| Formula | Case | Method | Remark | N↑ − N↓ in the atom's Voronoi cell [electrons] | s-orbital spin population in the atom's PAW sphere [electrons] | l = 1 component of the spin population in the atom's PAW sphere [electrons] |
|---|---|---|---|---|---|---|
| Si | Mn on a lattice site (MnSi), charge 0, spin 3/2, about C3v symmetry, nucleus: Si with 4 Si at 2.34 to 2.36 Å, 5.92 Å from the atom with the most spin, mean of 3 alike | HSE06 | may be spin-contaminated | 0.006 | 0.001 | 0.002 |